{"compound": "4H-SiC", "space_group": "P63mc", "system": "Y on C's site, 4H polytype, quasi-cubic (k) C site, charge +3, Y relaxed off the site, like an interstitial beside a vacancy, no free-carrier scattering, 1e20 defects/cm³", "method": "r²SCAN + T-matrix and Boltzmann transport", "remark": "this method missed its lab check on dopants that give free carriers; the defect's scattering is probably a little low", "lattice thermal conductivity perpendicular to the c axis at 300 K [W/(m K)]": 126, "c-axis lattice thermal conductivity κL at 300 K [W/(m K)]": 122}